Compound, Case, Method, Remark, Principal ⁷⁵As hyperfine value (smallest in size) [MHz], Principal ⁷⁵As hyperfine value (middle in size) [MHz], Principal ⁷⁵As hyperfine value (largest in size) [MHz]
cubic gallium arsenide, "As_Ga-B_Ga pair, charge +1, spin 1/2, about Cs symmetry, nucleus: As with 3 Ga at 2.46 to 2.47 Å and 1 As at 2.57 Å, 4.5 Å from the atom with the most spin", HSE, the isotropic part lacks core polarization; in a test radical the isotropic part was over 25% off the all-electron value, 153, 157, 368